Compound & Space group & Functional & Calculated smallest direct gap [eV] \\
\hline
RbLiMgSe2 & I-4m2 & HSE06 & 3.715 \\